First-principles data

Crystal, Symmetry, System, Theory, Remark, Result
Mg2C, Fm-3m, "Te substituting for Mg, 1 in 32", DFT (PBEsol), "doubtful: the cells may differ in a second way, such as a distortion that only some of them made, so their differences needn't come from the stated change", mean distance from the doped site to its 4 nearest neighbours 2.578 Å
Ni2Mo3O8, P63mc, "Si substituting for O (next to 2 Mo and 2 Ni), 1 in 16", DFT (r2SCAN), doubtful, mean distance from the doped site to its 4 nearest neighbours 1.803 Å; change in volume per atom 1.629 %
chalcopyrite In0.5Ga0.5As, -, "Ge_Ga defect, 10% Ge substitution", DFT (r2SCAN), "doubtful: the k-mesh, or the interpolation on it, may be too coarse", mean distance from the doped site to its 4 nearest neighbours 2.482 Å
thortveitite (Sc2Si2O7), -, "Pb_Si defect, 1 of 6 replaced", hybrid DFT (HSE06), -, mean distance from the doped site to its 4 nearest neighbours 2.038 Å; change in volume per atom 4.395 %
InS, "Pnnm, #58", "Te_In defect, 25% Te substitution", DFT (r2SCAN), -, mean distance from the doped site to its 4 nearest neighbours 2.732 Å; change in volume per atom -6.127 %
Au4In5Sn3, "I-42m, #121", "Hg_In defect (site 3 of 3), 10% Hg substitution", DFT (r2SCAN), -, mean distance from the doped site to its 4 nearest neighbours 2.954 Å
24R-SiC, -, "Cl_C defect (site 3 of 8), 12.5% Cl substitution", DFT (r2SCAN), doubtful: the result may have an error that comes from the set-up or the analysis, mean distance from the doped site to its 4 nearest neighbours 2.820 Å
wurtzite ZnSe, -, "Ta_Zn defect, 4.17% Ta substitution", DFT (r2SCAN), "doubtful: the cells may differ in a second way, such as a distortion that only some of them made, so their differences needn't come from the stated change", mean distance from the doped site to its 4 nearest neighbours 2.551 Å